{"formula": "Cs₆GaSb₃", "sg": "P2₁/m", "xc": "r2SCAN+rVV10", "net spin moment [μB/atom]": 0.00}
{"formula": "URhGa5", "sg": "P4/mmm", "xc": "DFT-r2SCAN", "net spin moment [μB/atom]": 0.00}